Computed values

According to r²SCAN on r²SCAN+rVV10 geometries, a surface Pd atom (bonded to 9 Pd, and to Mo of the adsorbate; 0.1 Å below the adsorbate-free surface's top heavy atom; one of 2 alike) beside the adsorbed product of the step MoCl5 → MoCl4* + Cl* on adsorbate-free Pd(111) (coverage 0.95 per nm²) (remark: may be in another magnetic state; the product may have lower forms) has a Bader effective charge of palladium in the ground state of -0.02 e.
At the r2SCAN level, Pd dissolved interstitially in a-SiCN:H with 39% H (charge 0, mean over cells' lowest sites) (remark: the glass is a bond-switching model) shows an atoms-in-molecules (AIM) charge on Pd of -0.38 e and a total magnetic moment of 0.0 μ_B.
According to r2SCAN, Pd migration by the vacancy mechanism in WC [P-6m2] (on W's site, paired with a vacancy of W) has a palladium Bader net charge in the minimum-energy state of 0.23 e, a m_Pd, lowest-energy state of 0 μ_B, a defect relaxation volume in the ground state of -1.1 Å3 and a closest Pd-C contact in the lowest-energy structure of 2.18 angstrom.
At the r2SCAN level, Pd on the N site (Pd_N) in hexagonal NbN [P-6m2] shows a partial charge on palladium from Bader analysis of -0.87 e, a local magnetic moment on Pd of 0 μ_B, a defect relaxation volume of 15.4 Å3, a shortest palladium-niobium distance of 2.40 angstrom and a shortest palladium-nitrogen distance of 2.93 angstrom.
According to r2SCAN, cleavage through a sheet of Pd on Mo sites in the (001) plane of tetragonal MoSi2 [I4/mmm] (C11b structure, 2.44 Pd per nm² or 1 per 4 primitive cells of the plane, neutral cell, cut between atomic planes 1.33 Å apart, with Si outermost on both sides, with Pd in the crystal before cleaving) has a partial charge on palladium from Bader analysis of -0.66 e, a shortest palladium-silicon distance of 2.623 angstrom and an expansion perpendicular to the sheet of 0.01 angstrom.
According to r2SCAN, Pd interstitial migration in tetragonal IrO2 [P42/mnm] has a QB(Pd, TS) from Bader charge analysis of 0.66 e, a magnetic moment of Pd at the transition state of 0 μ_B, a transition-state relaxation volume of 12.2 Å3, a nearest palladium-oxygen distance at the transition state of 2.02 angstrom and a nearest palladium-iridium distance at the transition state of 2.45 angstrom.